Computed values

Within r2SCAN+rVV10, RbNbSeS (P6₃mc) is found to have a density of 5.39 g cm⁻³, a signed distance to the hull of all other phases (positive above) of 88 meV/atom and a crystal binding energy relative to isolated atoms of 4.60 eV/atom.